Formula  Space group  System  Functional  Remark  Specific surface energy [J m-2]  experiment
CoNi2Si6  P-3m1  (11-20)-oriented surface, 5.7 Å slab  WC  doubtful: it includes the strain energy of another functional's geometry  1.8  -
B2 nickel monoaluminide  Pm-3m  (110)-oriented surface, 14.3 Å slab  PBEsol  doubtful: it includes the strain energy of another functional's geometry  1.9  -
HfZrO4  Cmmm  (010) surface, 3.5 Å film  PBE  -  1.9  -
Sr3Fe2O5  Immm  (010) surface, 3.8 Å film  PBEsol  -  1.0  -
Cu2Sb-type manganese aluminum germanide  P4/nmm  (001)-oriented surface, 5.8 Å slab  LDA  doubtful: it includes the strain energy of another functional's geometry  1.6  -
zinc-blende GaAs  F-43m  (110) surface, 4.0 Å film  PBEsol+D3  doubtful: it includes the strain energy of another functional's geometry  0.7  surface energy = 0.87 J/m² ((110) face, fracture energy, fracture experiments)
ordered NiP0.5As0.5  P-6m2  (11-20)-oriented surface, 3.5 Å slab  PBE  doubtful: it includes the strain energy of another functional's geometry  0.7  -
TaNO  C2/m  (100) surface, 6.2 Å film  PW91  doubtful: it includes the strain energy of another functional's geometry  0.7  -
TiMoN2  P-3m1  (10-10)-oriented surface, 9.9 Å slab  LDA  doubtful: it includes the strain energy of another functional's geometry  2.3  -
Fe2CoNi  P4/mmm  (110)-oriented surface, 6.1 Å slab  MACE-MPA-0 (machine-learned potential)  -  2.1  -
bismuth phosphate  Cmcm  (001)-oriented surface, 14.4 Å slab  PBEsol  -  0.4  -
ordered Ta0.75Nb0.25  Cmmm  (010)-oriented surface, 9.4 Å slab  PET-OMAD-S (machine-learned potential)  -  2.4  -
RhCo  P-6m2  (11-20) surface, 7.9 Å film  PET-OMat-S (machine-learned potential)  -  2.4  -
CSi2  C2/m  (010)-oriented surface, 9.7 Å slab  Tersoff (force field)  -  1.5  -
L12 LaPb3  -  (111)-oriented surface, 8.6 Å slab  revPBE  -  0.4  -
Mg2Cl3Br  P-6m2  (11-20) surface, 4.3 Å film  LDA  doubtful: it includes the strain energy of another functional's geometry  0.2  -
α-scandium  -  (10-10)-oriented surface, 17.2 Å slab  PBE  -  1.2  -
hcp copper  P63/mmc  (10-10)-oriented surface, 6.6 Å slab  PBE  doubtful: it includes the strain energy of another functional's geometry  1.7  Cu (Fm-3m): mean surface energy = 1.65 J/m²
rocksalt lead selenide  Fm-3m  (110)-oriented surface, 8.8 Å slab  rSCAN  doubtful: it includes the strain energy of another functional's geometry  0.3  -
rock-salt ScN  Fm-3m  (001) surface, 6.8 Å film  PET-MAD-S 1.6+D3(BJ) (machine-learned potential)  -  1.8  -
RbZnBr3  P63/mmc  (10-10)-oriented surface, 6.4 Å slab  PET-MAD-S 1.6 (machine-learned potential)  -  0.1  -
CaZrO3  P3m1  (11-20) surface, 7.1 Å film  PBEsol  doubtful: it includes the strain energy of another functional's geometry  0.9  -
rhenium  P63/mmc  (10-10)-oriented surface, 9.6 Å slab  PBE  -  2.9  -
L10 iron palladium  -  (110)-oriented surface, 7.6 Å slab  MEAM (force field)  -  2.1  -
titanium dioxide  Pnma  (001)-oriented surface, 18.1 Å slab  Buckingham (force field)  -  0.7  TiO2 (rutile, P42/mnm): mean surface energy = 2.2 J/m² (surface enthalpy)
SrTiNi2Sb2  R3m  (11-20)-oriented surface, 8.6 Å slab  PBE  -  1.0  -
MgCd2Te3  Imm2  (010)-oriented surface, 13.7 Å slab  r2SCAN+rVV10  doubtful: it includes the strain energy of another functional's geometry  0.4  -
delta-titanium nitride  -  (001)-oriented surface, 4.2 Å slab  PBEsol  doubtful: it includes the strain energy of another functional's geometry  1.7  -
ordered HgS0.5Se0.5  P63mc  (10-10)-oriented surface, 7.5 Å slab  PBE  -  0.2  -
ordered Hf0.5Zr0.5C  R-3m  (10-10)-oriented surface, 3.8 Å slab  PBE  doubtful: it includes the strain energy of another functional's geometry  2.8  -
hexagonal LaCl3  P63/m  (0001) surface, 8.7 Å film  PBE  -  0.3  -
yttria  R-3c  (0001)-oriented surface, 7.6 Å slab  SevenNet-l3i5 (machine-learned potential)  -  1.3  Y2O3 (cubic, Ia-3): mean surface energy = 1.66 J/m² (surface enthalpy)